Calculated properties

When the reaction Ta((CH3)3CNH)(NH2)* → Ta(NH2)* + (CH3)3CNH* on N-terminated ε-TaN(10-11) is calculated with rev-vdW-DF2 (remark: this method puts whole depositions too far uphill), the reaction energy (each species adsorbed separately) is 0.05 eV.

We ran transition-state theory on r2SCAN-D4//PBE0-D3(BJ) on the gas-phase reaction Hf(OiPr)4 + NH3 → Hf(NH2)(OiPr)3 + iPrOH (remark: not checked against measurements; the saddle lies below the separated products; the barrier from the reactants' complex may be much higher) and found that its log10 of the rate per molecule in s⁻¹ under 100 Pa of the co-reactant (200 °C) is -3.1, its log10 of the rate per molecule in s⁻¹ under 100 Pa of the co-reactant (300 °C) is -2.4 and its log10 of the rate per molecule in s⁻¹ under 100 Pa of the co-reactant (400 °C) is -1.9.

When gaseous NBr2 (name: nitrogen dibromide) is calculated with binary-encounter-Bethe (BEB) theory on Hartree-Fock orbitals with an ωB97M-V threshold (remark: not checked against measurements), the total electron-impact ionization cross section at 70 eV is 9.32 Å², the total electron-impact ionization cross section at 100 eV is 8.88 Å², the total electron-impact ionization cross section at 200 eV is 6.83 Å², the total electron-impact ionization cross section at 500 eV is 3.90 Å² and the total electron-impact ionization cross section at 1000 eV is 2.34 Å².

When a neutral Na atom interacting with a neutral K atom in vacuum (lowest electronic state found, the interaction energy over the bare nuclei's repulsion) is calculated with scalar-relativistic r2SCAN (remark: not checked against measurements), the screening function (0.125 Å apart) is 0.438, the screening function (0.15 Å apart) is 0.385, the screening function (0.2 Å apart) is 0.298, the screening function (0.25 Å apart) is 0.234, the screening function (0.3 Å apart) is 0.189 and the screening function (0.35 Å apart) is 0.157.

When the reaction MoCl5 → MoCl4* + Cl* at a full inhibitor layer of benzenethiol (bound by PhSH + OH* → C6H5S* + H2O; 2.7 per nm²), less one molecule per cell, on amorphous Al2O3 with 7.2 OH per nm² (1.11 nm² cell, gas at 10 Pa) is calculated with transition-state theory on r2SCAN+rVV10 (remark: not checked against measurements; one patch of a glass that a learned potential made; the slab has a lower form; with estimated vibrations), the log10 of the prefactor of the reaction from the adsorbed state in s⁻¹ (400 °C) is 13.2 and the log10 of the rate constant of the reaction from the adsorbed state in s⁻¹ (400 °C) is 7.0.

When the reaction Ir(acac)3(g) + 9/2 CH3OH(g) → Ir(s) + 6 CH3CHO(g) + 3/2 C2H4(g) + 9/2 HCHO(g) (acac: acetylacetonate) is calculated with rev-vdW-DF2 (remark: this method missed its lab check, putting depositions too far uphill), the electronic reaction energy is 6.78 eV, the reaction free energy with each gas at 1 bar (200 °C) is 0.41 eV, the reaction free energy with each gas at 1 bar (300 °C) is -0.71 eV and the reaction free energy with each gas at 1 bar (400 °C) is -1.82 eV.

When the electron-induced loss of a singly charged fluorine cation from gas-phase SiHF₃ leaving neutral SiHF₂ and 2 free electrons is calculated with r2SCAN-D4//ωB97X-D3(BJ) (remark: not checked against measurements), the thermochemical threshold energy at 0 K is 24.35 eV.

We ran harmonic transition-state theory on optB88-vdW//rev-vdW-DF2 on MoO₂I₂* + AlH₂* → AlH₂I* + MoO₂I* on Mo(110) (remark: the same calculation in rev-vdW-DF2 missed its lab check on barriers; no saddle, and the path may rise further) and found that its log10 of the forward rate constant in s⁻¹ (200 °C, per site at unit coverages) is 0.1, its log10 of the forward rate constant in s⁻¹ (300 °C, per site at unit coverages) is 2.1 and its log10 of the forward rate constant in s⁻¹ (400 °C, per site at unit coverages) is 3.6.

When the gas-phase electron-impact dissociative ionization e + CoCl₂(OH) → CoCl(OH)⁺ + Cl + 2e is calculated with PBE0-D3(BJ)//ωB97X-D3(BJ) (remark: not checked against measurements), the thermochemical threshold energy at 0 K is 11.94 eV.

We ran DLPNO-CCSD(T)/CBS//B3LYP-D4 plus ωB97M-V/SMD solvation on Si-C bond breaking by acid hydrolysis (H₃O⁺, aqueous) in the Si(OSiH₃)₃-CH₃ cluster model of a low-dielectric-constant organosilicate (3 further explicit waters, etchant at 1 mol/L, direct path with no adduct) (remark: this method missed its lab check; the change with temperature is unreliable; probably too high, as the hydronium must stay beside the bond) and found that its log10 of the Eyring rate per bond in s⁻¹ (80 °C, 1 mol/L of etchant) is -19.8 and its log10 of the Eyring rate per bond in s⁻¹ (160 °C, 1 mol/L of etchant) is -15.5.

When the gas-phase reaction CHF3 → CF2 + HF is calculated with r2SCAN-D4//PBE0-D3(BJ) (remark: not checked against measurements), the reaction enthalpy at 298 K is 251.6 kJ/mol.

We ran r2SCAN+rVV10 on HfO₂ in the tetragonal P42/nmc structure with Al replacing 6.25% of the cations, charge-balanced by vacancies on 1.56% of the O sites (clamped to the polar phase's (001) plane at -1% biaxial strain, in its own lowest orientation, one quasi-random Hf30Al2O63 cell) (remark: this method missed its lab check; the tetragonal cell is distorted, and is tetragonal only on average) and found that its mean static permittivity (at fixed strain) is 26.9, its static permittivity normal to the film (at fixed strain, with its fourfold axis in the film's plane) is 31.1, its lowest principal static permittivity (at fixed strain) is 19.6, its middle principal static permittivity (at fixed strain) is 28.8 and its highest principal static permittivity (at fixed strain) is 32.3.